Zr5Ru4In in P4/mmm, +2.4% uniaxial strain along [100] by DFT-PBEsol (remark: doubtful) -> density of states within about 0.2 eV of the Fermi level 0.377 states/eV per atom
MgCd4Zn2Te7 in Imm2, +1% uniaxial strain along [100] by DFT (r2SCAN) -> longest distance from Zn to its first shell of neighbours 2.691 Å, mean transverse strain -0.315 %
Ge₂BiSc₃Te₈ in Pm, #6 by rev-vdW-DF2 -> volume 30 Å³ per atom
D022 TaPd3 in I4/mmm, at 20 GPa by DFT (LDA) -> density of states within about 0.2 eV of the Fermi level 0.344 states/eV per atom, mean Fermi velocity 5.507 10⁵ m/s
W₅Nb₄ in P-3m1, #164 by hybrid DFT (HSE06) -> lowest optical phonon at the zone centre (negative if imaginary) 114.9 cm⁻¹
AuLiRb₂H₆ in I4/mmm, #139 by DFT (r2SCAN) -> shear modulus (Hill average) 11.61 GPa, Young's modulus (Hill average) 27.85 GPa, elastic constant C11 31.49 GPa, elastic constant C12 5.57 GPa, elastic constant C13 9.50 GPa
ordered Ga₀.₅Al₀.₅Se in P-6m2, #187 by SCAN+rVV10 -> volume 25 Å³ per atom
zinc-blende CdSe, (110) plane strained biaxially by +1.6% by DFT (r2SCAN) -> hole mass (harmonic mean over directions) 0.232 m_e, energy relative to the unstrained cell 3.201 meV/atom, mean in-plane stress, positive in tension 1.243 GPa; vs experimental value: unstrained CdSe (P63mc): hole mass = 0.6 m_e (density-of-states)
Ga₂Ir₃Nb in P4/mmm, #123, under an applied pressure of 5 GPa by SevenNet-l3i5 (machine-learned potential) -> elastic constant C44 45.11 GPa, Poisson's ratio (Hill average) 0.404, longitudinal speed of sound in a polycrystal 4.591 km/s, transverse speed of sound in a polycrystal 1.839 km/s, elastic Debye temperature 252.7 K
Mo₂VSi₃C₆ in P3m1, #156 by SCAN -> density of states within about 0.4 eV of the Fermi level 0.299 states/eV per atom
ZnMg₂S₂Se in Cmc2₁, #36 by DFT-PBEsol -> hole mass (harmonic mean over directions) 0.579 m_e
Tl2SCl4Br2 in I4/mmm by DFT-PBEsol -> elastic constant C33 30.09 GPa, elastic constant C44 12.05 GPa, Poisson's ratio (Hill average) 0.291, longitudinal speed of sound in a polycrystal 2.518 km/s, transverse speed of sound in a polycrystal 1.367 km/s, elastic Debye temperature 153.3 K
RhCuCs₂F₆ in Fm-3m, #225 by LDA+U -> volume 14 Å³ per atom
ScCdMgN in Pm, #6, Pm ordering, 33% unlike pairs by HISS (remark: doubtful: it includes the strain energy of another functional's geometry) -> energy relative to the P2/m order -8.878 meV/atom
Li₂RbTlTeSe in Pm, #6, +3% equibiaxial strain in (001), other strain components zero by DFT-PBEsol -> calculated smallest direct gap 1.580 eV
Ca3TiAl2O9 in P-3m1 by MACE-MPA-0 (machine-learned potential) -> lowest optical phonon at the zone centre (negative if imaginary) -75.01 cm⁻¹
Al₃GaBSb₅ in R3m, #160 by hybrid DFT (HSE06) (remark: doubtful: it includes the strain energy of another functional's geometry) -> formation energy 0.0 eV per atom
CrMn₂SiS₆ in R3, #146, fixed Mn₂CrGeS₆ cell by DFT-PBEsol -> density of states within about 0.2 eV of the Fermi level 0.493 states/eV per atom, spin polarisation near the Fermi level -88.83 %, largest spin moment on one atom 2.473 μB
beta-Li₃N, applied [11-20]–[1-100] shear of +4.5% by hybrid DFT (HSE06) -> electron effective mass 0.35 electron masses
AuCa₂P in Cmcm, #63 by PET-MAD-S 1.6 (machine-learned potential) (remark: without LO-TO splitting) -> highest zone-center phonon 318 cm⁻¹
BiCu₂Ba₂SbF₂ in P4mm, #99 by vdW-DF-cx -> density of states within about 0.2 eV of the Fermi level 0.364 states/eV per atom
MgMo5S8 in F-43m by hybrid DFT (HSE06) -> formation energy -0.7 eV per atom
CsKZn2Sb2 in P-3m1 by DFT-PBEsol -> calculated band gap 0.5 eV
Al₂Se₃ in C2/c, #15 by PBE0 -> calculated band gap 1.6 eV; vs experimental value: Al2Se3 (defect wurtzite, P63mc): band gap = 3.1 eV (300 K)
I₂Br in C2, #5 by SOGGA -> calculated smallest direct gap 1.526 eV
PbNb₄C₂ in R-3m, #166 by PET-MAD-S 1.6 (machine-learned potential) (remark: doubtful: the cell is unstable against strain in DFT) -> elastic constant C44 43.05 GPa, Poisson's ratio (Hill average) 0.326, longitudinal speed of sound in a polycrystal 5.105 km/s, transverse speed of sound in a polycrystal 2.594 km/s, elastic Debye temperature 346.9 K
Al₄CuNi₅ in P4/mmm, #123 by DFT-PBEsol -> formation energy -0.6 eV per atom
Cs5AuAsP in R-3m, R-3m order with 0% unlike pairs by SevenNet-0 (machine-learned potential) -> volume 41 Å³ per atom
Ag₃RhLi₄ in R-3m, #166 by mBEEF -> formation energy -0.2 eV per atom
Al₂Ga₆Se₅S₃ in P3m1, #156, under an applied pressure of 4 GPa by HSE06+D3 -> calculated band gap 1.5 eV
Al₃Ga₂InAs₆ in R3, #146 by PET-MAD-S 1.6+D3(BJ) (machine-learned potential) -> shear modulus (Hill average) 37.26 GPa, Young's modulus (Hill average) 94.29 GPa, elastic constant C11 122.6 GPa, elastic constant C12 46.63 GPa, elastic constant C13 30.34 GPa, elastic constant C33 143.0 GPa
Sn₃WS₂Se₆ in P3m1, #156 by SevenNet-0 (machine-learned potential) (remark: doubtful: it includes the strain energy of another functional's geometry) -> formation energy -0.3 eV per atom